Calculated properties

| Formula | Symmetry | Case | Functional | Remark | Result |
|---|---|---|---|---|---|
| substrate-free HfO₂ film with a thickness of 8 cation layers, cut parallel to the (101) plane of the polar Pca21 crystal | - | polarization along the c axis, (1×2) surface cell, 1 O²⁻ added to the positive side and 1 removed from the negative side per 73 Å² | LDA on r2SCAN+rVV10 geometries | not checked against measurements | surface energy (mean of both faces) 2.03 J m⁻²; ΔE vs. bulk monoclinic (P21/c) 624.5 meV per cation; total energy of the corresponding bulk phase relative to the bulk m-phase (P21/c) 48.6 meV per cation; (E − E_bare)/N for N charge pairs placed on the film's surfaces -1.618 eV; E_vac(P+ face) − E_vac(P− face) 0.55 eV |
| isolated slab with 6 metal-atom layers built from bulk P21/c ZrO₂ in the (010) orientation | - | 1 O replaced by NH on each surface per 27 Å² cell | r2SCAN on r2SCAN+rVV10 geometries | not checked against measurements | surface energy (mean of both faces, relative to the crystal and free NH3 and H2O at 0 K) 2.11 J m⁻²; E_rel w.r.t. bulk monoclinic P21/c, NH₃(g) and H₂O(g) at 0 K 588.4 meV per cation; reaction energy ΔE per replacement of O with NH on the pristine film, consuming NH₃ and releasing H₂O (negative if favourable) 1.210 eV |
| isolated slab with 5 metal-atom layers built from bulk P21/c Hf₀.₅Zr₀.₅O₂ in the (111) orientation | - | alternating Hf/Zr layers, coverage of 1 H₂O per 49 Å² surface cell on each side | r2SCAN on r2SCAN+rVV10 geometries | the same calculation in r2SCAN+rVV10 missed its lab check | surface energy (mean of both faces, relative to the crystal and free H2O at 0 K) 0.86 J m⁻²; [E(slab + n H₂O) − E(bare slab) − n E(H₂O)]/n -1.669 eV |
| Ni2Si | Pnma | (011) surface, outer planes as cut: Si2/Si2/Ni2/Ni2 at depths of 0.0/0.9/1.1/1.9 Å, axes: 5.0 × 3.7 × 7.0 Å | optB88-vdW//rev-vdW-DF2 | not checked against measurements | surface energy (at mid-range chemical potentials) 2.18 J m⁻² |